First-principles data

Crystal, Symmetry, System, Theory, Remark, Result, measured
2H-WS2, P63/mmc, -3% uniaxial strain along [1-100], HLE16, -, computed Eg 1.47 eV, "unstrained WS2 (2H, P63/mmc): band gap 1.35 eV (single crystal, 300 K, indirect, optical absorption)"
ZrC2, P6/mmm, fixed ZrB2 cell, N12-SX, -, computed Eg 0.00 eV, -
TaV4, I4/m, -, r2SCAN+SOC, -, V/N 14.3 Å3/atom, -
RbAuO2, C2/m, -, PBEsol+D3(BJ), -, formation energy from the elements -0.83 eV/atom, -
Cd2HgSTe2, I-4m2, -, PBEsol, -, modulus of rigidity (Hill average) 14.56 GPa; Young's modulus E in the Hill approximation 39.59 GPa; elastic stiffness c11 72.22 GPa; elastic stiffness c12 29.98 GPa; elastic stiffness c13 40.74 GPa; elastic stiffness c33 55.33 GPa, -
D022 TiAl3, I4/mmm, -, PBEsol, -, bulk elastic modulus 112 GPa, "bulk modulus 105.6 GPa (tI8, polycrystal, average of single-crystal constants)"
La3AuS6, P-1, -1.2% (001) biaxial strain, r2SCAN, -, V/N 25.8 Å3/atom, -
ordered Cd0.6Hg0.4Se, R3m, -1% (10-10) biaxial strain, PET-OMat-S (machine-learned potential), -, V/N 30.0 Å3/atom, -
Tl2SBr2Cl4, I4/mmm, -, r2SCAN, -, computed Eg 1.84 eV, -
Cs2Ag2HfSe4, C222, -, PBEsol, -, modulus of rigidity (Hill average) 13.96 GPa; Young's modulus E in the Hill approximation 35.17 GPa; ν_VRH 0.260; polycrystalline longitudinal elastic wave velocity vl 2.695 km/s; vt (polycrystal) 1.535 km/s; Debye temperature (elastic) 162.8 K, -
AlSc2In2N5, Imm2, -, HSE06, -, computed Eg 2.74 eV, -
RuCuTi2, Fm-3m, -, PET-OMAD-S (machine-learned potential), -, bulk elastic modulus 165 GPa, -
GaNbO4, I-4, on the lattice of GaVO4, HSE06+BSE, -, Eb (lowest direct exciton) 2.249 eV; lowest dipole-allowed exciton energy 4.642 eV; refractive index at λ = 589 nm from the Bethe–Salpeter equation 1.748, -
HfCo2Ag, P4/mmm, fixed HfCo2Cu cell, HSE06, -, computed Eg 0.00 eV, -
2H-tin disulfide, -, uniaxial [1-100] strain of -3%, DD-PBE0, -, computed Eg 2.05 eV, "SnS2 (P-3m1): band gap 2.28 eV (single crystal, p-type, halogen-free vapor transport, 5% excess sulfur)"
NbIrCoAl, F-43m, -, PET-OMat-S (machine-learned potential), -, V/N 14.6 Å3/atom, -
K2LiGaF6, Fm-3m, fixed K2LiAlF6 cell, revTPSS, -, computed direct band gap 7.012 eV, -
In2GaAsSb2, P3m1, -1.5% (0001) biaxial strain, SevenNet-0+D3(BJ) (machine-learned potential), without LO-TO splitting, highest optical phonon frequency at Γ 202 1/cm, -
zinc-blende gallium nitride, -, -, GW (G0W0@HSE06), -, computed Eg 3.46 eV, "band gap 3.3 eV (zincblende, 0 K, direct)"
ZrSn2Te6, C2/m, -, optB86b-vdW, doubtful: it includes the strain energy of another functional's geometry, formation energy from the elements -0.34 eV/atom, -
Ag2CuAuSb2, P-4m2, -, vdW-DF2, -, density of electronic states g(E) within roughly 0.4 eV on either side of the Fermi level 0.391 states/eV per atom; maximum phonon frequency at Γ (simulation cell) 123.2 1/cm, -
HfNb2CN2, Immm, -, PBEsol, -, V/N 11.0 Å3/atom, -
Ca2ZnTe3, P6_322, -, r2SCAN+SOC, -, formation energy from the elements -1.24 eV/atom, -
Ni3Si, P63/mmc, -, HSE06, doubtful: it includes the strain energy of another functional's geometry, structural energy difference relative to the Pm-3m form 29.40 meV/atom, -